{"compound": "β-Si3N4(0001) with 6.0 Cl and 6.0 NH per nm²", "system": "surface N atom (bonded to 3 Si; 3.2 Å below the surface's top heavy atom; one of 12 alike)", "method": "r2SCAN ΔSCF on r2SCAN+rVV10 geometries", "remark": "its lab check passed, but had no case like this", "N 1s core ionization energy (vacuum-level reference, calibrated using one measured peak) [eV]": 402.85}
{"compound": "α-cristobalite SiO2(101) with 4.9 single silanols per nm²", "system": "N atom (in C8H19MoN2; bonded to C and Mo; accepting an H bond from O; one of 2 alike) of the adsorbed product of the step O-Mo(NtBu)2(NMe2)* → O-MoH(NtBu)2* + MeN=CH2 (earlier: Mo(NtBu)2(NMe2)2 binds at O-H and loses NMe2 as HNMe2), coverage 0.61 per nm²", "method": "HSE06 ΔSCF on r2SCAN+rVV10 geometries", "remark": "its lab check passed, but had no case like this; the product may have lower forms", "N 1s XPS peak position on a binding-energy scale zeroed at the adsorbate-free surface's vacuum level and calibrated with one measured line [eV]": 403.04}